First-principles data

## ordered AlSb0.5As0.5 [P-4m2, no. 115], In atom occupying an Al lattice site, an ordered alloy
r2SCAN+rVV10 results
QTAIM charge of the In atom with the defect in the 0 charge state: 0.68 e

## ordered Mg0.75Cd0.25Te [P-43m, no. 215], In atom occupying a Cd lattice site, an ordered alloy
r2SCAN+rVV10 results
remark: this charge state isn't settled
QTAIM charge of the In atom with the defect in the +1 charge state: 0.89 e
QTAIM charge of the In atom with the defect in the -1 charge state: 0.30 e